crystal; system; method; remark; result
amorphous SiO2 with a free OH coverage of 1.4 per nm²; ligand transfer O* + POCl3 → O-POCl2* + Cl*, which hands Cl to a top Si atom (originally bonded to 4 O), simulation cell with a 1.45 nm² cross-section parallel to the surface; r2SCAN+rVV10; "not checked against measurements; a lower path may exist; one patch of a glass that a learned potential made; the site is in a strained three-membered ring; the surface is metastable, as it has a lower form"; "intrinsic barrier from the adsorbed state 2.25 eV; energy of the TS referenced to the separated reactants 1.43 eV; Ea,rev 3.49 eV; Ea,overall (largest rise from any state to a later one) 2.25 eV"
amorphous InGaZnO4 of low density (4.75 g/cm³); "O atom (bonded to 1 Ga and 2 Zn; 3.59 Å from the defect) at an O vacancy (charge 0; the missing O was bonded to 2 In and 1 Ga; nearest metals In at 1.5 Å, Ga at 1.7 Å, Zn at 2.5 Å, In at 2.7 Å and Ga at 3.0 Å)"; HSE06 on r2SCAN geometries; "such values missed their lab check; a learned potential made the glass; includes a lasting rearrangement of the glass; the sign means little, as η is near 1"; ¹⁷O QCC (C_Q) 4.93 MHz